Computed values

Within r2SCAN+U with spin–orbit coupling, holes in the valence band of NiBaO₂ (Cmcm) is found to have a S at carrier concentration 1e+18 cm⁻³ and T = 900 K of 778 μV K⁻¹, a S at carrier concentration 1e+19 cm⁻³ and T = 900 K of 580 μV K⁻¹, a S at carrier concentration 1e+20 cm⁻³ and T = 900 K of 382 μV K⁻¹ and a S at carrier concentration 1e+21 cm⁻³ and T = 900 K of 186 μV K⁻¹.
Li3SbS3 (Pna21) was studied in r2SCAN, where its mass-specific isochoric heat capacity at 298 K equals 0.649 J g⁻¹ K⁻¹.
Within r2SCAN, AlRhF<sub>6</sub> (aluminum rhodium fluoride) (R-3, no. 148) is found to have a highest phonon frequency ω<sub>max</sub> of 733 cm^-1, a highest longitudinal-optic mode frequency at the Brillouin zone centre of 733 cm^-1, a first moment of the normalized phonon density of states of 360 cm^-1, an equivalent Debye temperature for the first phonon frequency moment of 691 K, a largest phonon DOS gap of 23 cm^-1 and a ZPE of 67.0 meV per atom.
Electrons in β-tridymite silicon dioxide was studied in HSE06 with spin–orbit coupling, where its max. power factor/τ (T = 300 K) equals 3.5 ×10¹⁰ W/(m K² s), its max. power factor/τ (T = 600 K) equals 9.3 ×10¹⁰ W/(m K² s) and its max. power factor/τ (T = 900 K) equals 16 ×10¹⁰ W/(m K² s).
Within r2SCAN+U+rVV10, Mo<sub>2</sub>O<sub>5</sub> (molybdenum(V) oxide) (Pmmn, no. 59) is found to have a minimum molybdenum–oxygen bond distance d<sub>min</sub> of 1.70 Å.
KCo(HCO<sub>2</sub>)<sub>3</sub> (potassium cobalt formate) (P6<sub>3</sub>22, no. 182) was studied in r2SCAN+U (remark: without LO-TO splitting), where its highest optical phonon frequency at Γ equals 3034 cm^-1.
Ca<sub>2</sub>ZnP<sub>2</sub> (calcium zinc phosphide) (Cmc2<sub>1</sub>, no. 36) was studied in r2SCAN, where its wavenumber of the most intense infrared band equals 264 cm^-1, its intensity of the strongest IR band equals 657 km/mol, its combined IR intensity of all vibrational modes equals 2685 km/mol and its wavenumber of the highest-lying longitudinal polar phonon equals 353 cm^-1.
Ta<sub>4</sub>Ir<sub>5</sub>Sb<sub>5</sub> (tantalum iridium antimonide) (I-4, no. 82) was studied in r2SCAN, where its wavenumber of the highest-lying longitudinal polar phonon equals 232 cm^-1.